PW91 run on orthorhombic Sr2TiSnO6 (space group Pmm2), 7.5 GPa (remark: doubtful) finished: mh* (harmonic average over directions) = 1.078 m₀
DFT-PBE run on trigonal Na2PdC2 (space group P-3m1), +2% biaxial strain parallel to (0001) (remark: doubtful) finished: mh* (harmonic average over directions) = 0.789 m₀
PW91 run on rhombohedral Li2NbVO6 (space group R3) finished: mh* (harmonic average over directions) = 1.944 m₀
DFT-PBEsol run on trigonal ordered Cd0.5Zn0.5S (space group P3m1), +3% biaxial strain parallel to (10-10) finished: mh* (harmonic average over directions) = 0.414 m₀, strain energy Es = 12.53 meV/atom, average in-plane stress (tensile positive) = 3.149 GPa
LAK run on rhombohedral Pb4SSe2Te (space group R3m) (remark: doubtful) finished: mh* (harmonic average over directions) = 0.170 m₀
DFT-PBE run on CaMnF4 (space group I4/mcm) (remark: doubtful) finished: mh* (harmonic average over directions) = 5.023 m₀
DFT-PBE run on TiSi4C5 (space group R3m), -1% biaxial strain in the (0001) plane finished: mh* (harmonic average over directions) = 0.818 m₀
rVV10 run on rhombohedral AlCl3 (space group R-3), fixed FeCl3 cell finished: mh* (harmonic average over directions) = 1.235 m₀
DFT-PBE run on tetragonal SrTiO3 (space group I4/mcm), -2.4% biaxial strain parallel to (001) (remark: doubtful) finished: mh* (harmonic average over directions) = 3.248 m₀
DFT-PBE run on rhombohedral NaSr3BiO6 (space group R-3c) (remark: doubtful) finished: mh* (harmonic average over directions) = 2.412 m₀
DFT-PBE run on Ag3Cu3N2 (space group P-4m2), -1.5% uniaxial strain along [110] finished: mh* (harmonic average over directions) = 0.263 m₀, strain energy Es = 0.581 meV/atom, uniaxial tensile stress (negative in compression) = -0.710 GPa
revPBE run on ScYN2 (space group P3m1) finished: mh* (harmonic average over directions) = 0.489 m₀
DFT-PBEsol run on SiGe (space group Cm), +1.2% biaxial strain in the (001) plane (remark: doubtful: the gap is so narrow that the bands may be inverted) finished: mh* (harmonic average over directions) = 0.124 m₀
DFT-r2SCAN run on hexagonal In2GaAlS6 (space group P-6m2) (remark: doubtful) finished: mh* (harmonic average over directions) = 0.498 m₀
DFT-PBEsol run on monoclinic Zn2As2O7 (space group C2/m) finished: mh* (harmonic average over directions) = 1.764 m₀
DFT-PBEsol run on monoclinic Al7Ga2P3As6 (space group Cm) finished: mh* (harmonic average over directions) = 0.236 m₀